DFT results

pristine W(110), reaction C3H9Si* → CH3* + C2H6Si* at a full inhibitor layer of chlorotrimethylsilane (bound by SiMe3Cl → SiC3H9* + Cl*; 2.0 per nm²), 1.48 nm² surface unit cell | transition-state theory on optB88-vdW//r²SCAN+rVV10 (remark: r2SCAN+rVV10 missed its lab check on layers' densities and losses; the products may lie far above their lowest places; with estimated vibrations) | log10 of the reverse rate constant in s⁻¹ at 250 °C 11.2
clean TiN (100) facet, reaction RuO4 → RuO3* + O* at a full inhibitor layer of acetic acid (bound by AcOH → C2H3O2* + ½ H2; 5.6 per nm²), less one molecule per cell,, 1.78 nm² surface unit cell | r²SCAN+rVV10 (remark: not checked against measurements; its electronic state is in doubt) | energy change of reaction from isolated reactants to adsorbed products -4.48 eV